Computed values

r2SCAN run on amorphous phase of In-Ga-Zn-O with 4:1:1 cation stoichiometry, O atom (bonded to 4 In; 3.44 Å from the defect) at an O vacancy holding one H (charge -1; as H on metal; the missing O was bonded to 1 In and 2 Ga; nearest metals Zn at 1.7 Å, In at 1.8 Å, In at 2.3 Å, In at 2.4 Å and Ga at 3.5 Å) (remark: such values missed their lab check; a learned potential made the glass; metals trap two of the electrons, and in HSE06 such forms are almost never as stable as charge +1) finished: ¹⁷O quadrupolar coupling constant C_Q = 0.75 MHz, asymmetry η_Q of the quadrupole coupling tensor = 0.55
PBEsol run on interstitial C at the metastable form of the Σ5 (310)[001] symmetric tilt grain boundary in θ-CuAl2, 0.91 nm² per solute atom (remark: not checked against measurements; a lower structure may exist) finished: free-surface minus interface segregation energy per solute atom (Rice-Wang, negative = embrittling), with the solute at its as-cleaved surface site = -0.06 eV